Relaxed structures from a DFT study of the gas-phase abstraction SiH(N(CH3)2)3 + F → SiH(N(CH2)(CH3))(N(CH3)2)2 + HF

They can include metastable forms and fragments. Learned potentials proposed many of the starting structures.

The products' complex (6 C, 1 F, 19 H, 3 N and 1 Si atoms, doublet), relaxed in ωB97X-D3(BJ):
30
pbc="F F F"
C -1.659 -1.556 -0.384
H -1.844 -2.628 -0.585
H -1.267 -1.1 -1.305
H -2.633 -1.078 -0.168
N -0.714 -1.392 0.706
C -1.136 -1.981 1.96
H -1.318 -3.065 1.844
H -2.071 -1.527 2.345
H -0.358 -1.849 2.726
Si 0.579 -0.285 0.599
H 1.527 -0.635 1.688
N 1.424 -0.271 -0.88
C 2.42 -1.291 -1.149
H 3.328 -0.846 -1.596
H 2.046 -2.065 -1.846
H 2.718 -1.794 -0.216
C 1.013 0.475 -2.055
H 0.195 1.168 -1.815
H 1.856 1.059 -2.469
H 0.649 -0.196 -2.856
N -0.01 1.355 0.84
C 0.884 2.491 0.657
H 0.556 3.118 -0.19
H 0.911 3.118 1.564
H 1.901 2.135 0.445
C -1.326 1.634 1.135
H -1.985 1.788 -0.537
H -1.544 2.622 1.559
H -1.942 0.792 1.463
F -2.202 1.806 -1.48
